Computed values

According to SevenNet-l3i5 (machine-learned potential), Ba2CaB2S6 (C2/m) has a volume per atom of 24.8 Å³ per atom.
According to MACE-MPA-0 (machine-learned potential), FeRh$_{2}$Co (I-4m2) has a G$_{H}$ of 99.74 GPa, a VRH-averaged elastic modulus E of 258.2 GPa, an elastic tensor component C$_{11}$ of 293.4 GPa, an elastic tensor component C$_{12}$ of 188.5 GPa, an elastic tensor component C$_{13}$ of 154.2 GPa and an elastic tensor component C$_{33}$ of 306.6 GPa.
At the r2SCAN+rVV10 level, an Al dopant on a Sn site in ZrSnS$_{2}$Se$_{2}$ (P-3m1) (1 in 4) (remark: doubtful: it includes the strain energy of another functional's geometry) shows a ΔE$_{sub}$ of -0.68 eV.
According to HSE06, Na$_{5}$CuN$_{2}$ (I4/mmm) (remark: doubtful: it includes the strain energy of another functional's geometry) has a formation energy of 0.19 eV per atom.
According to r2SCAN+D4, a (0001)-oriented surface of magnesium boron nitride (P6$_{3}$/m) (11.2 Å film) has an electron affinity (EA) of 2.53 eV.
According to r2SCAN, BaMnRuP$_{2}$ (I-4m2) has a total magnetic moment per atom of 0.41 Bohr magnetons per atom.
According to MACE-MPA-0 (machine-learned potential), a neutral vacancy on the Cu sublattice (site 1 of 2) in TiCu$_{6}$Al$_{6}$ (C2/m) (26-atom cell, from the pure elements) has a formation energy E$_{f}$ of 1.13 eV.
According to r2SCAN, a (10-10)-oriented surface of La$_{3}$CoGa$_{3}$Sn$_{2}$ (P-62m) (6.4 Å film) has an average nearest-neighbor distance ⟨d$_{NN}$⟩ of 2.712 Å, a slab thickness between the outermost nuclei of 4.724 Å and a minimum atomic pair distance r$_{min}$ of 2.515 Å.